Calculated properties

Q: What does HSE12s give for the (001) surface of Au6Ag5Cu (Immm) (18.2 Å film)?
A: The vacuum work function is 4.49 eV.

Q: What does rMS-RPBEl give for the (010) surface of Pt5Pd4 (Immm) (16.5 Å film)?
A: The vacuum work function is 4.96 eV.

Q: What does LDA give for NiSn3(0001) (P63/m, #176) (7.9 Å slab)?
A: The vacuum work function is 4.29 eV.

Q: What does rev-vdW-DF2 give for a sheet of SnSi4C3Ge2 (Imm2) (2 layers) (remark: doubtful)?
A: The vacuum work function is 5.00 eV.

Task: estimate the HISS result for CoNiCu3(11-20) (R3m, #160) (6.2 Å slab).
Answer: vacuum work function 4.24 eV

Q: What does LDA give for a (001) film of CaInF6 (about 13 Å thick)?
A: The vacuum work function is 9.86 eV.

Q: What does vdW-DF3-opt1 give for Ti2ZnAl3(100) (Cmmm, #65) (5.8 Å slab)?
A: The vacuum work function is 4.25 eV.

Task: estimate the PBEsol result for Zr2Co3Al(10-10) (P63/mmc, #194) (4.4 Å slab).
Answer: vacuum work function 3.69 eV

Task: estimate the optB86b-vdW result for CaZn4Al2(101) (I4/mmm, #139) (8.2 Å slab).
Answer: vacuum work function 4.49 eV

Q: What does HSE06 give for the (110) surface of Pt2Pd3Cu (P4/mmm) (7.8 Å film)?
A: The vacuum work function is 5.29 eV.

Q: What does r²SCAN give for Ag5BiTe6(010) (C2/m, #12) (18.6 Å slab)?
A: The vacuum work function is 4.91 eV.

Task: estimate the rMS-RPBEl result for V2AuS4(110) (Imm2, #44) (6.1 Å slab).
Answer: vacuum work function 4.76 eV